First-principles data

cubic Co3OsAl4 intermetallic (Im-3m, no. 229) / LDA / DOS within ~0.4 eV of EF: 0.436 states/eV per atom / Hill shear modulus: 137.6 GPa / Hill-averaged Young's modulus: 341.9 GPa / largest normal-mode wavenumber at the simulation cell's Brillouin-zone center: 438.5 cm-1 / excess enthalpy over a mechanical mixture of Pm-3m OsAl and Pm-3m CoAl: 6.035 meV/atom / ν (Hill average): 0.242
cubic Mg3PbSe4 (magnesium lead selenide) (Pm-3m, no. 221) / r2SCAN / average volume per atom: 23.3 Å³ per atom
tetragonal YGaN2 (yttrium gallium nitride) (P-4m2, no. 115), (001) plane strained biaxially by -2% / PBEsol / electron band mass: 0.23 mₑ
trigonal BGaNP (P3m1, no. 156), (0001) plane strained biaxially by +1.2% / PBEsol / strain perpendicular to the (0001) plane: -0.268 %